{"formula": "O9Te4", "sg": "R-3, rhombohedral", "case": "Ir_Te (6-fold site), site fraction 1/16", "xc": "DFT-HSE06", "remark": "doubtful", "calculated widest band gap in the vicinity of the Fermi level [eV]": 2.007}
{"formula": "Ag4HgGe2S7", "sg": "Cc", "xc": "DFT-HSE06", "calculated widest band gap in the vicinity of the Fermi level [eV]": 1.640, "calculated E_LUMO − E_HOMO [eV]": 1.640}
{"formula": "Ba2LaO6Ru", "sg": "P-1, triclinic", "xc": "EV93", "remark": "not the ground state", "calculated widest band gap in the vicinity of the Fermi level [eV]": 0.587, "calculated E_LUMO − E_HOMO [eV]": 0.587}
{"formula": "FO4RbS", "sg": "P-1, triclinic", "xc": "DD-r2SCANH", "calculated widest band gap in the vicinity of the Fermi level [eV]": 8.677, "calculated E_LUMO − E_HOMO [eV]": 8.677}
{"formula": "Al2O5Ti", "sg": "Cmc2_1, orthorhombic", "xc": "PBE0", "calculated widest band gap in the vicinity of the Fermi level [eV]": 5.804, "calculated E_LUMO − E_HOMO [eV]": 5.804}
{"formula": "O7PSn2Sr4", "sg": "Cm, monoclinic", "case": "intermediate pair configuration", "xc": "SCAN0", "calculated widest band gap in the vicinity of the Fermi level [eV]": 2.219, "calculated E_LUMO − E_HOMO [eV]": 2.219}
{"formula": "YVO4", "sg": "I41/amd", "case": "Ta substituting for V, 25% Ta", "xc": "vdW-DF2", "calculated widest band gap in the vicinity of the Fermi level [eV]": 2.896, "calculated E_LUMO − E_HOMO [eV]": 2.896, "experimental value": "undoped YVO4 (I41/amd): band gap = 3.8 eV"}
{"formula": "Pb3S4Se2Sn3", "sg": "P-1, triclinic", "xc": "TASK", "remark": "doubtful: the cell's symmetry or starting geometry may have kept it from a lower structure", "calculated widest band gap in the vicinity of the Fermi level [eV]": 0.692, "calculated E_LUMO − E_HOMO [eV]": 0.692}